First-principles data

DFT (PBEsol) predicts that C4Si4SnTa (space group P3m1) has an enthalpy of formation of 0.2 eV atom⁻¹. hybrid DFT (HSE06) predicts that MoIrGe (space group F-43m) has an enthalpy of formation of -0.2 eV atom⁻¹. DFT (r2SCAN) gives H2I2OPb2S (space group Cm) (remark: doubtful: it includes the strain energy of another functional's geometry) an enthalpy of formation of -0.8 eV atom⁻¹. rev-vdW-DF2 predicts that Ba2IrNZn (space group P4/mmm) has an enthalpy of formation of -0.5 eV atom⁻¹. PET-OMat-S (machine-learned potential) gives IrSi5Ti2 (space group C222) an enthalpy of formation of -0.5 eV atom⁻¹. hybrid DFT (HSE06) predicts that Ca5NbO6 (space group C2/m) has an enthalpy of formation of -2.6 eV atom⁻¹. DFT (PBEsol) predicts that O4PbSr3 (space group Pm-3m) has an enthalpy of formation of -2.4 eV atom⁻¹. DFT (PBEsol) predicts that HfN6Ta2Zr3 (space group P-6m2) has an enthalpy of formation of -1.7 eV atom⁻¹. MACE-MPA-0 (machine-learned potential) predicts that CuInPd (space group P21/m) has an enthalpy of formation of -0.3 eV atom⁻¹. hybrid DFT (HSE06) predicts that Mg2PAs3 (space group Cmc21) has an enthalpy of formation of -0.3 eV atom⁻¹. DFT (r2SCAN) predicts that Ge2HfO8Si (space group Cmmm) has an enthalpy of formation of -2.5 eV atom⁻¹. MACE-MPA-0+D3(BJ) (machine-learned potential) predicts that O8Pb4SiSn2 (space group I-4m2) has an enthalpy of formation of -1.7 eV atom⁻¹. LAK predicts that La3N4Zr2 (space group P-3m1) has an enthalpy of formation of -1.4 eV atom⁻¹. MS2 gives InPd6Sn (space group Fm-3m) an enthalpy of formation of -0.5 eV atom⁻¹. DFT (PBEsol) gives Ag2BGaS4 (space group I-4) an enthalpy of formation of -0.4 eV atom⁻¹. SevenNet-0 (machine-learned potential) gives Ge4MoV (space group C2/m) an enthalpy of formation of -0.2 eV atom⁻¹. DFT (r2SCAN) predicts that CdO3Sn (space group Cmcm) has an enthalpy of formation of -1.6 eV atom⁻¹. PET-OMat-S (machine-learned potential) gives CInTi2 (space group R3m) an enthalpy of formation of -0.7 eV atom⁻¹. DFT (r2SCAN) gives AcRb2Se4Y (space group P2/m) an enthalpy of formation of -2.1 eV atom⁻¹. PET-OMat-S (machine-learned potential) gives AgGaPd (space group P-6m2) an enthalpy of formation of -0.3 eV atom⁻¹. hybrid DFT (HSE06) gives Al3Ga3InP4Sb3 (space group Cm) an enthalpy of formation of -0.4 eV atom⁻¹. RPA@r2SCAN gives IrNbSi (space group F-43m) an enthalpy of formation of -0.7 eV atom⁻¹. DFT (PBEsol) gives ordered In0.8Al0.2N (space group R3m) an enthalpy of formation of -0.2 eV atom⁻¹. hybrid DFT (HSE06) gives Ba2Sr2Ti2Te3Se5 (space group P1) an enthalpy of formation of -1.7 eV atom⁻¹. DFT (r2SCAN) predicts that CsI4K2Rb (space group P2/m) has an enthalpy of formation of -1.8 eV atom⁻¹. OFR2 gives Al3GaNP3 (space group Pmm2) an enthalpy of formation of -0.7 eV atom⁻¹. DFT (LDA) gives NiSiO3 (space group R3c) (remark: doubtful: it includes the strain energy of another functional's geometry) an enthalpy of formation of -2.1 eV atom⁻¹. PET-OMAD-S (machine-learned potential) predicts that HfK2MgTe4 (space group I-42m) has an enthalpy of formation of -0.9 eV atom⁻¹. DFT (r2SCAN) gives CuHfP (space group P-6m2) an enthalpy of formation of -0.8 eV atom⁻¹. DFT (r2SCAN) gives N3Ta2V (space group P-62c) an enthalpy of formation of -1.3 eV atom⁻¹. PET-OMat-S (machine-learned potential) gives LiInSb (space group P-3m1) an enthalpy of formation of -0.3 eV atom⁻¹. optB88-vdW gives Ba2MnO2Sb2Zn2 (space group I4/mmm) (remark: doubtful: it includes the strain energy of another functional's geometry) an enthalpy of formation of -1.3 eV atom⁻¹.